Hf_Ga-doped α-Ga2O3 (R-3c) at 3.12% Ga-site occupancy (1.3×10^21 cm^-3) (periodic array of neutral dopants, at the undoped r2SCAN lattice, no spin-orbit coupling) was studied in TASK on r2SCAN geometries (remark: the same calculation in HSE06 missed its lab check), where its optical effective mass of the undoped host in the rigid-band approximation at the same electron concentration equals 0.447 m0 and its unscreened free-carrier plasma energy from rigid filling of the undoped host's conduction bands to the same electron concentration equals 2.00 eV.
Within r2SCAN on r2SCAN+rVV10 geometries, 2H-WSe2 (P63/mmc) substitutionally doped with zirconium to 6.7×10²⁰ cm⁻³ (4.17% of the tungsten sites) (bulk layered crystal, periodic array of neutral dopants, at the undoped r2SCAN+rVV10 lattice, no spin-orbit coupling) (remark: the same calculation in HSE06 missed its lab check; the sampled k-points may miss some valleys) is found to have an optical effective mass for the same hole doping modelled by a uniform neutralising background instead of dopants of 0.874 m0 and an unscreened Drude plasma frequency of the pure host with equivalent jellium-compensated hole doping of 1.46 eV.
BAs (space group F-43m) doped with Ge to 1.1×10²¹ cm⁻³ (3.12% substitution of B) (periodic array of neutral dopants, at the undoped r2SCAN lattice, no spin-orbit coupling) was studied in HSE06 on r2SCAN geometries (remark: this method missed its lab check), where its optical effective mass of the undoped host in the rigid-band approximation at the same electron concentration equals 0.368 m0 and its unscreened free-carrier plasma energy from rigid filling of the undoped host's conduction bands to the same electron concentration equals 2.07 eV.
Within r²SCAN, BP (space group F-43m) doped with Si to 1.3×10²¹ cm⁻³ (3.12% substitution of P) (periodic array of neutral dopants, at the undoped r2SCAN lattice, no spin-orbit coupling) (remark: the same calculation in HSE06 missed its lab check) is found to have a rigid-band m*_opt of the dopant-free host at matched hole concentration of 0.416 m0 and a ħω_p (unscreened, undoped host in the RBA, equal hole density) of 2.11 eV.
Si3Ge (P-4m2) with P on 0.521% of the Si sites (1.9×10²⁰ cm⁻³) (ordered alloy, periodic array of neutral dopants, site beside 4 Si, at the undoped r2SCAN lattice, site symmetry -42m, no spin-orbit coupling) was studied in LAK on r2SCAN geometries (remark: the same calculation in HSE06 missed its lab check; another form is close in energy, and other methods may prefer it; the sampled k-points may miss some valleys), where its m*_e,opt of the undoped host at matched carrier density with jellium compensation equals 0.444 m0 and its unscreened plasma energy E_p of the undoped host with an equal conduction-electron density on a uniform positive background equals 0.765 eV.
α-Ga2O3 (R-3c) with Cl on 1.04% of the O sites (6.5×10²⁰ cm⁻³) (periodic array of neutral dopants, at the undoped r2SCAN lattice, no spin-orbit coupling) was studied in TASK on r2SCAN geometries (remark: the same calculation in HSE06 missed its lab check), where its optical effective mass of the undoped host in the rigid-band approximation at the same electron concentration equals 0.388 m0 and its unscreened free-carrier plasma energy from rigid filling of the undoped host's conduction bands to the same electron concentration equals 1.52 eV.
Within TASK on r2SCAN geometries, InAlP2 (P-4m2) with Se on 3.12% of the P sites (6.8×10²⁰ cm⁻³) (ordered alloy, periodic array of neutral dopants, at the undoped r2SCAN lattice, no spin-orbit coupling) (remark: the same calculation in HSE06 missed its lab check; the sampled k-points may miss some valleys) is found to have a m*_e,opt of the undoped host at matched carrier density with jellium compensation of 0.472 m0 and an unscreened plasma energy E_p of the undoped host with an equal conduction-electron density on a uniform positive background of 1.41 eV.
Within r²SCAN, Zn-doped InAlP2 (P-4m2, 6.25% of Al sites substituted, 6.8×10²⁰ cm⁻³) (ordered alloy, periodic array of neutral dopants, at the undoped r2SCAN lattice, no spin-orbit coupling) (remark: the same calculation in HSE06 missed its lab check) is found to have a rigid-band m*_opt of the dopant-free host at matched hole concentration of 0.661 m0 and a ħω_p (unscreened, undoped host in the RBA, equal hole density) of 1.19 eV.
Within HSE06 on r2SCAN geometries, BAs (space group F-43m) doped with C to 1.1×10²¹ cm⁻³ (3.12% substitution of As) (periodic array of neutral dopants, at the undoped r2SCAN lattice, no spin-orbit coupling) (remark: this method missed its lab check) is found to have a rigid-band m*_opt of the dopant-free host at matched hole concentration of 0.352 m0 and a ħω_p (unscreened, undoped host in the RBA, equal hole density) of 2.11 eV.
2H-MoS2 (P63/mmc) substitutionally doped with arsenic to 5.8×10²⁰ cm⁻³ (1.56% of the sulfur sites) (bulk layered crystal, periodic array of neutral dopants, at the undoped r2SCAN+rVV10 lattice, no spin-orbit coupling) was studied in r2SCAN on r2SCAN+rVV10 geometries (remark: the same calculation in HSE06 missed its lab check), where its rigid-band m*_opt of the dopant-free host at matched hole concentration equals 0.845 m0 and its ħω_p (unscreened, undoped host in the RBA, equal hole density) equals 0.970 eV.
GaP (space group F-43m) doped with 7.7×10²⁰ cm⁻³ Si occupying 3.12% of the Ga sublattice (periodic array of neutral dopants, at the undoped r2SCAN lattice, no spin-orbit coupling) was studied in r²SCAN (remark: the same calculation in HSE06 missed its lab check; the sampled k-points may miss some valleys), where its m*_e,opt of the undoped host at matched carrier density with jellium compensation equals 0.419 m0 and its unscreened plasma energy E_p of the undoped host with an equal conduction-electron density on a uniform positive background equals 1.59 eV.
Within r²SCAN, Ge_Ga-doped α-Ga2O3 (R-3c) at 3.12% Ga-site occupancy (1.3×10^21 cm^-3) (periodic array of neutral dopants, at the undoped r2SCAN lattice, no spin-orbit coupling) (remark: the same calculation in HSE06 missed its lab check) is found to have an optical effective mass of the undoped host in the rigid-band approximation at the same electron concentration of 0.438 m0 and an unscreened free-carrier plasma energy from rigid filling of the undoped host's conduction bands to the same electron concentration of 2.02 eV.
Within TASK on r2SCAN geometries, InAlP2 (P-4m2) with 3.12% C substitution for P (6.8×10²⁰ cm⁻³) (ordered alloy, periodic array of neutral dopants, at the undoped r2SCAN lattice, no spin-orbit coupling) (remark: the same calculation in HSE06 missed its lab check) is found to have an optical effective mass for the same hole doping modelled by a uniform neutralising background instead of dopants of 0.651 m0 and an unscreened Drude plasma frequency of the pure host with equivalent jellium-compensated hole doping of 1.20 eV.
BP (space group F-43m) doped with C to 2.7×10²¹ cm⁻³ (6.25% substitution of P) (periodic array of neutral dopants, at the undoped r2SCAN lattice, no spin-orbit coupling) was studied in TASK on r2SCAN geometries (remark: the same calculation in HSE06 missed its lab check), where its rigid-band m*_opt of the dopant-free host at matched hole concentration equals 0.403 m0 and its ħω_p (unscreened, undoped host in the RBA, equal hole density) equals 3.03 eV.
Within HSE06 on r2SCAN geometries, c-Si (Fd-3m) at a substitutional Be doping level of 7.7×10²⁰ cm⁻³ (atomic fraction 1.56%) (periodic array of neutral dopants, at the undoped r2SCAN lattice, no spin-orbit coupling) (remark: this method missed its lab check) is found to have a rigid-band m*_opt of the dopant-free host at matched hole concentration of 0.394 m0 and a ħω_p (unscreened, undoped host in the RBA, equal hole density) of 2.33 eV.
Within r²SCAN, GaP (space group F-43m) doped with 3.9×10²⁰ cm⁻³ Se occupying 1.56% of the P sublattice (periodic array of neutral dopants, at the undoped r2SCAN lattice, no spin-orbit coupling) (remark: the same calculation in HSE06 missed its lab check) is found to have an optical effective mass of the undoped host in the rigid-band approximation at the same electron concentration of 0.396 m0 and an unscreened free-carrier plasma energy from rigid filling of the undoped host's conduction bands to the same electron concentration of 1.16 eV.
Within TASK on r2SCAN geometries, Be-doped InAlP2 (P-4m2, 6.25% of In sites substituted, 6.8×10²⁰ cm⁻³) (ordered alloy, periodic array of neutral dopants, at the undoped r2SCAN lattice, no spin-orbit coupling) (remark: the same calculation in HSE06 missed its lab check) is found to have an optical effective mass for the same hole doping modelled by a uniform neutralising background instead of dopants of 0.651 m0 and an unscreened Drude plasma frequency of the pure host with equivalent jellium-compensated hole doping of 1.20 eV.